Task: estimate the r²SCAN result for MgTa2Rh3 (No. 123).
Answer: partial DOS of Ta 5d states at EF per eV and Ta atom 1.16 and partial DOS of Rh 4d states at EF per eV and Rh atom 0.47

Q: What does r²SCAN give for Y3Mg3IrPt2 (No. 189)?
A: The minimum Mg–Ir interatomic distance is 2.71 Å, the minimum Mg–Pt interatomic distance is 2.83 Å and the minimum Y–Ir interatomic distance is 2.96 Å.